Computed values

* AlAg [P2_1/m, monoclinic], neutral Al-on-Ag antisite defect (Al_Ag) (site 1 of 2), 32 atoms/cell: PBEsol electronic DOS in a window of about ±0.4 eV centered on the Fermi energy 0.241 states/eV per atom
* PbCoRuO6 [P312, trigonal], neutral He interstitial (He_i), 27 atoms/cell: HSE06 electronic DOS in a window of about ±0.4 eV centered on the Fermi energy 0.149 states/eV per atom, spin polarisation of the electronic states near the Fermi level 43.81 %, cell spin magnetic moment 3.783 Bohr magnetons, max. atomic spin moment ms 1.012 Bohr magnetons
* Al2CuNb [P4/mmm, tetragonal], neutral N interstitial (N_i), 32 atoms/cell: r²SCAN+SOC electronic DOS in a window of about ±0.4 eV centered on the Fermi energy 0.283 states/eV per atom
* BiNbZr6 [Amm2, orthorhombic]: PBEsol electronic DOS in a window of about ±0.4 eV centered on the Fermi energy 1.224 states/eV per atom, modulus of rigidity (Hill average) 25.36 GPa, Young's modulus (Voigt–Reuss–Hill average) 70.38 GPa, maximum phonon frequency at Γ (simulation cell) 199.8 cm⁻¹, Poisson's ratio (Voigt–Reuss–Hill average) 0.388, longitudinal sound speed in the polycrystalline material 4.125 km/s
* MoVTa4C4 [P-1, triclinic], W at the Ta position (W_Ta) (site 2 of 2), sublattice concentration 1/12: r2SCAN (remark: doubtful: the cells may differ in a second way, such as a distortion that only some of them made, so their differences needn't come from the stated change) electronic DOS in a window of about ±0.4 eV centered on the Fermi energy 0.520 states/eV per atom
* RbCu4Se3 [P4/mmm], Zn substituting for Cu, 1 in 16: HSE06 electronic DOS in a window of about ±0.4 eV centered on the Fermi energy 0.301 states/eV per atom
* AlZn2Ca5 [Fmmm, orthorhombic]: HISS electronic DOS in a window of about ±0.4 eV centered on the Fermi energy 0.557 states/eV per atom
* alpha-MoFeO4 [C2/m, monoclinic], Bi at the Fe position (Bi_Fe) (site 1 of 2), sublattice concentration 1/4: PBEsol electronic DOS in a window of about ±0.4 eV centered on the Fermi energy 0.397 states/eV per atom, spin polarisation of the electronic states near the Fermi level -89.97 %, cell spin magnetic moment 11 Bohr magnetons, max. atomic spin moment ms 3.436 Bohr magnetons
* Ni3IrSc2 [R-3m, rhombohedral], neutral Sc vacancy defect (Vac_Sc), 24 atoms/cell: r2SCAN electronic DOS in a window of about ±0.4 eV centered on the Fermi energy 0.842 states/eV per atom
* MgZrRuRh [P4mm], Cu substituting for Mg, 1 in 8: r²SCAN+rVV10 electronic DOS in a window of about ±0.4 eV centered on the Fermi energy 0.485 states/eV per atom
* InCuAu [I4mm, tetragonal], Sn at the In position (Sn_In), 11.1% Sn doping: r2SCAN electronic DOS in a window of about ±0.4 eV centered on the Fermi energy 0.295 states/eV per atom
* AlY4S3 [Cmmm, orthorhombic], neutral Y vacancy defect (Vac_Y) (next to 2 Al and 4 S), 32 atoms/cell: SOGGA electronic DOS in a window of about ±0.4 eV centered on the Fermi energy 0.409 states/eV per atom
* InZn4Ag [F-43m, cubic], Ga at the Zn position (Ga_Zn), sublattice concentration 1/16: r2SCAN (remark: doubtful) electronic DOS in a window of about ±0.4 eV centered on the Fermi energy 0.282 states/eV per atom
* PtLaGe2 [P2_1/m, monoclinic], Ga at the Ge position (Ga_Ge) (3-fold site), sublattice concentration 1/16: r2SCAN electronic DOS in a window of about ±0.4 eV centered on the Fermi energy 0.377 states/eV per atom
* Lu6IrTe2 [P-62m]: PBEsol electronic DOS in a window of about ±0.4 eV centered on the Fermi energy 0.855 states/eV per atom, maximum phonon frequency at Γ (simulation cell) 139.5 cm⁻¹
* Zr2PtGeSi [C2/m]: PBEsol electronic DOS in a window of about ±0.4 eV centered on the Fermi energy 0.468 states/eV per atom, modulus of rigidity (Hill average) 77.59 GPa, Young's modulus (Voigt–Reuss–Hill average) 201.8 GPa, maximum phonon frequency at Γ (simulation cell) 439.5 cm⁻¹, Poisson's ratio (Voigt–Reuss–Hill average) 0.300, longitudinal sound speed in the polycrystalline material 5.413 km/s
* AuCaSrSi3 [Fmmm, orthorhombic], Sb at the Si position (Sb_Si) (site 1 of 2), sublattice concentration 1/12: HSE06 electronic DOS in a window of about ±0.4 eV centered on the Fermi energy 0.190 states/eV per atom
* Nb5Te4 [I4/m, tetragonal]: rMS-RPBEl electronic DOS in a window of about ±0.4 eV centered on the Fermi energy 0.587 states/eV per atom
* B2 RuV [Pm-3m, cubic], La at the vanadium position (La_V), sublattice concentration 1/16: HSE12s electronic DOS in a window of about ±0.4 eV centered on the Fermi energy 0.799 states/eV per atom
* 1T-SiTe2 [P-3m1, trigonal], Sb at the Te position (Sb_Te), sublattice concentration 1/36: rev-vdW-DF2 (remark: doubtful) electronic DOS in a window of about ±0.4 eV centered on the Fermi energy 0.426 states/eV per atom
* Al4Mn3 [I4/mmm, tetragonal]: PBEsol electronic DOS in a window of about ±0.4 eV centered on the Fermi energy 0.672 states/eV per atom, spin polarisation of the electronic states near the Fermi level -34.59 %, max. atomic spin moment ms 0.942 Bohr magnetons
* Zr10MoW [P-1]: HSE06 electronic DOS in a window of about ±0.4 eV centered on the Fermi energy 0.972 states/eV per atom, E_mix (ref. Zr5Mo and Zr5W, both C2/m) -0.306 meV atom⁻¹
* WTa2N3 [P-6m2, hexagonal]: AM05 electronic DOS in a window of about ±0.4 eV centered on the Fermi energy 0.330 states/eV per atom
* SnIn2MnO6 [R-3, rhombohedral], neutral In vacancy defect (Vac_In), 30 atoms/cell: PBEsol (remark: not the ground state) electronic DOS in a window of about ±0.4 eV centered on the Fermi energy 0.103 states/eV per atom, spin polarisation of the electronic states near the Fermi level 89.79 %, cell spin magnetic moment 11.96 Bohr magnetons, max. atomic spin moment ms 4.292 Bohr magnetons